Crystal, Space group, Case, Functional, Remark, Result
ferroelectric LiNbO3, R3c, "K on Li's site, with the pure elements as reservoirs", HSE06, not checked against measurements, formation energy with Fermi level in mid gap 2.13 eV; most stable charge with Fermi level in mid gap 0.00 e; formation energy with Fermi level at valence band top (charge +4) -3.23 eV; formation energy with Fermi level at valence band top (charge 0) 2.13 eV
cadmium telluride, -, "I_Te, chemical potentials referenced to the elemental phases", rev-vdW-DF2 with HSE06 band edges, not checked against measurements, formation energy with Fermi level in mid gap -0.02 eV; most stable charge with Fermi level in mid gap 1 e
tausonite (STO), -, "Be_Ti, chemical potentials referenced to the elemental phases", rev-vdW-DF2 with HSE06 band edges, not checked against measurements, formation energy with Fermi level in mid gap 5.17 eV; most stable charge with Fermi level in mid gap -2 e
LiNbO3-type lithium tantalate, -, "Ba_Ta, at the chemical-potential limit giving the lowest formation energy, Δμ(Ba) = -5.92 eV, Δμ(Ta) = -8.51 eV (elemental references)", r²SCAN with HSE06 band edges, not converged with the cell's size; not checked against measurements, formation energy with Fermi level in mid gap 4.79 eV
MgZn3Se4 (magnesium zinc selenide), "P-43m, no. 215", "Cr_Mg, ordered alloy, chemical potentials referenced to the elemental phases", HSE06, a hybrid suits this metal reservoir poorly; not checked against measurements, formation energy with Fermi level in mid gap 1.67 eV; most stable charge with Fermi level in mid gap 0.00 e; formation energy with Fermi level at valence band top (charge +1) 1.06 eV; formation energy with Fermi level at valence band top (charge 0) 1.67 eV; formation energy with Fermi level at valence band top (charge -1) 4.01 eV
MgZnSe2 (magnesium zinc selenide), "P-4m2, no. 115", "Ti_Zn, ordered alloy, chemical potentials referenced to the elemental phases", HSE06, a hybrid suits this metal reservoir poorly; not checked against measurements, formation energy with Fermi level in mid gap -0.45 eV; most stable charge with Fermi level in mid gap 1 e; formation energy with Fermi level at valence band top (charge +2) -2.43 eV; formation energy with Fermi level at valence band top (charge +1) -1.93 eV; formation energy with Fermi level at valence band top (charge 0) -0.18 eV
luzonite Ga3AlAs4, "P-43m, no. 215", "Cd_Al, ordered alloy, chemical potentials referenced to the elemental phases", r²SCAN with HSE06 band edges, not checked against measurements, formation energy with Fermi level in mid gap 1.21 eV; most stable charge with Fermi level in mid gap -1 e
Ga3AlP4, P-43m, "W on Ga's site, an ordered alloy, with the pure elements as reservoirs", rev-vdW-DF2 with HSE06 band edges, not checked against measurements, formation energy with Fermi level in mid gap 3.24 eV; most stable charge with Fermi level in mid gap 0.00 e
HfSiO4, I41/amd, "interstitial Pt, with the pure elements as reservoirs", r²SCAN with HSE06 band edges, a lower state may be missing; not checked against measurements, formation energy with Fermi level in mid gap 6.59 eV; most stable charge with Fermi level in mid gap 0.00 e
InAlP2 (indium aluminum phosphide), "P-4m2, no. 115", "H_i, chemical potentials referenced to the elemental phases", HSE06, a lower state may be missing; not checked against measurements, formation energy with Fermi level in mid gap 1.26 eV; most stable charge with Fermi level in mid gap 1 e; formation energy with Fermi level at valence band top (charge +1) 0.13 eV; formation energy with Fermi level at valence band top (charge -1) 2.65 eV
rhombohedral BTO, -, "Ru_Ti, chemical potentials referenced to the elemental phases", HSE06, a hybrid suits this metal reservoir poorly; not checked against measurements, formation energy with Fermi level in mid gap 6.83 eV; most stable charge with Fermi level in mid gap 0.00 e; formation energy with Fermi level at valence band top (charge +4) 3.77 eV; formation energy with Fermi level at valence band top (charge +3) 3.82 eV; formation energy with Fermi level at valence band top (charge +2) 4.17 eV; formation energy with Fermi level at valence band top (charge +1) 4.80 eV
inverse spinel zinc orthostannate, "P4122, no. 91", "W_Sn, chemical potentials referenced to the elemental phases", rev-vdW-DF2 with HSE06 band edges, not checked against measurements, formation energy with Fermi level in mid gap -2.63 eV; most stable charge with Fermi level in mid gap 2 e
zincblende boron phosphide, "F-43m, no. 216", "Au_B, chemical potentials referenced to the elemental phases", r²SCAN with HSE06 band edges, not converged with the cell's size; not checked against measurements, formation energy with Fermi level in mid gap 5.09 eV; most stable charge with Fermi level in mid gap 0.00 e
YAl3N4, Cm, "Cd on Al's site, an ordered alloy, on the 2a site with 4 N neighbours at a mean 1.96 Å, with the pure elements as reservoirs", r²SCAN with HSE06 band edges, not converged with the cell's size; not checked against measurements, formation energy with Fermi level in mid gap 3.42 eV; most stable charge with Fermi level in mid gap -1 e
Zn4SeS3, "P-43m, no. 215", "Bi_Zn, ordered alloy, chemical potentials referenced to the elemental phases", HSE06, not checked against measurements, formation energy with Fermi level in mid gap 2.88 eV; most stable charge with Fermi level in mid gap 1 e; formation energy with Fermi level at valence band top (charge +1) 1.37 eV; formation energy with Fermi level at valence band top (charge 0) 3.61 eV; formation energy with Fermi level at valence band top (charge -1) 6.40 eV
arsenic selenide, "C2/m, no. 12", "Mn_i, chemical potentials referenced to the elemental phases", rev-vdW-DF2 with HSE06 band edges, a lower state may be missing; not checked against measurements, formation energy with Fermi level in mid gap -0.01 eV; most stable charge with Fermi level in mid gap 2 e
BiSbTe3, "P2/m, no. 10", "Sn_Sb, ordered alloy, chemical potentials referenced to the elemental phases", HSE06, an unsure finite-size correction; not checked against measurements, formation energy with Fermi level in mid gap -0.33 eV; most stable charge with Fermi level in mid gap -1 e; formation energy with Fermi level at valence band top (charge -1) -0.01 eV
Al2SbAs, "P-4m2, no. 115", "Ti_Al, ordered alloy, chemical potentials referenced to the elemental phases", rev-vdW-DF2 with HSE06 band edges, not checked against measurements, formation energy with Fermi level in mid gap 0.94 eV; most stable charge with Fermi level in mid gap 1 e
MgAl2O4 spinel, Fd-3m, "Zr on Mg's site, with the pure elements as reservoirs", HSE06, a hybrid suits this metal reservoir poorly; not checked against measurements, formation energy with Fermi level in mid gap 0.16 eV; most stable charge with Fermi level in mid gap 2 e; formation energy with Fermi level at valence band top (charge +2) -7.03 eV; formation energy with Fermi level at valence band top (charge +1) -1.77 eV; formation energy with Fermi level at valence band top (charge 0) 4.72 eV
Bi3SbTe6, R-3m, "interstitial Zn, an ordered alloy, with the pure elements as reservoirs", rev-vdW-DF2 with HSE06 band edges, a lower state may be missing; not checked against measurements, formation energy with Fermi level in mid gap 0.23 eV; most stable charge with Fermi level in mid gap 2 e
wurtzite cadmium sulphide, -, "Bi_S, chemical potentials referenced to the elemental phases", HSE06, not checked against measurements, formation energy with Fermi level in mid gap 3.47 eV; most stable charge with Fermi level in mid gap 0.00 e; formation energy with Fermi level at valence band top (charge +3) 1.33 eV; formation energy with Fermi level at valence band top (charge +1) 2.56 eV; formation energy with Fermi level at valence band top (charge 0) 3.47 eV; formation energy with Fermi level at valence band top (charge -1) 4.92 eV
Ga7AlAs8 (gallium aluminum arsenide), "F-43m, no. 216", "Re_Ga, ordered compound, not a random alloy, Wyckoff site 4a, 4 × As at d_avg = 2.46 Å, Δμi = 0 for every element i (relative to the pure element)", rev-vdW-DF2 with HSE06 band edges, not checked against measurements, formation energy with Fermi level in mid gap 3.13 eV; most stable charge with Fermi level in mid gap 0.00 e
GaAl3P4 (gallium aluminum phosphide), "P-43m, no. 215", "Ta_Al, ordered alloy, chemical potentials referenced to the elemental phases", rev-vdW-DF2 with HSE06 band edges, not checked against measurements, formation energy with Fermi level in mid gap 2.69 eV; most stable charge with Fermi level in mid gap 1 e
MgZn7Se8 (magnesium zinc selenide), "F-43m, no. 216", "Sn_Se, ordered alloy, 16e site, CN = 4 (Zn), mean bond 2.47 Å, μi set to the pure elemental phases", HSE06, not checked against measurements, formation energy with Fermi level in mid gap 4.34 eV; most stable charge with Fermi level in mid gap 0.00 e; formation energy with Fermi level at valence band top (charge +4) 1.65 eV; formation energy with Fermi level at valence band top (charge +1) 3.10 eV; formation energy with Fermi level at valence band top (charge 0) 4.34 eV; formation energy with Fermi level at valence band top (charge -1) 6.03 eV
galena (PbS), Fm-3m, "Ru on Pb's site, with the pure elements as reservoirs", HSE06, a hybrid suits this metal reservoir poorly; not checked against measurements, formation energy with Fermi level in mid gap 1.77 eV; most stable charge with Fermi level in mid gap 1 e; formation energy with Fermi level at valence band top (charge +1) 1.37 eV; formation energy with Fermi level at valence band top (charge 0) 1.86 eV
In3AlAs4 (indium aluminum arsenide), "P-43m, no. 215", "Se_As, ordered alloy, chemical potentials referenced to the elemental phases", r²SCAN+rVV10 with HSE06 band edges, not checked against measurements, formation energy with Fermi level in mid gap -0.70 eV; most stable charge with Fermi level in mid gap 1 e
Al7BN8, "Cm, no. 8", "Br_N, ordered alloy structure, 2a position with a local environment of 1 B and 3 Al at distances averaging 1.83 Å, each μ fixed at its elemental reference value", rev-vdW-DF2 with HSE06 band edges, a lower state may be missing; not converged with the cell's size; not checked against measurements, formation energy with Fermi level in mid gap 4.74 eV; most stable charge with Fermi level in mid gap 2 e
MgZnO2 (magnesium zinc oxide), "Pmc21, no. 26", "Co_Zn, ordered alloy, chemical potentials referenced to the elemental phases", HSE06, a hybrid suits this metal reservoir poorly; not checked against measurements, formation energy with Fermi level in mid gap 0.03 eV; most stable charge with Fermi level in mid gap 0.00 e; formation energy with Fermi level at valence band top (charge +1) -1.54 eV; formation energy with Fermi level at valence band top (charge 0) 0.03 eV
Al8SbAs7, "F-43m, no. 216", "Fe_i, ordered alloy, chemical potentials referenced to the elemental phases", rev-vdW-DF2 with HSE06 band edges, a lower state may be missing; not checked against measurements, formation energy with Fermi level in mid gap 2.11 eV; most stable charge with Fermi level in mid gap 1 e
rhombohedral bismuth(III) selenide, -, "Ag_Bi, chemical potentials referenced to the elemental phases", HSE06, not checked against measurements, formation energy with Fermi level in mid gap 1.11 eV; most stable charge with Fermi level in mid gap -2 e; formation energy with Fermi level at valence band top (charge -2) 1.94 eV
stibnite antimony sulfide, "Pnma, no. 62", "Cu_i, chemical potentials referenced to the elemental phases", rev-vdW-DF2 with HSE06 band edges, a lower state may be missing; not checked against measurements, formation energy with Fermi level in mid gap 0.16 eV; most stable charge with Fermi level in mid gap 1 e
Ge4SeS3, "P-1, no. 2", "Pd_Ge, ordered alloy, site 2i, nearest neighbors S ×2 and Se ×1, mean distance 2.48 Å, μ set to pure-element values", rev-vdW-DF2 with HSE06 band edges, not checked against measurements, formation energy with Fermi level in mid gap 0.69 eV; most stable charge with Fermi level in mid gap -2 e